magnesium orthostannate (Mg2SnO4) (No. 55) / hybrid DFT (HSE06) / net magnetization 0.0 μB per atom
hafnium rhenium oxide Hf9Re4O3 (No. 194) / r2SCAN+rVV10 / net magnetization 0.0 μB per atom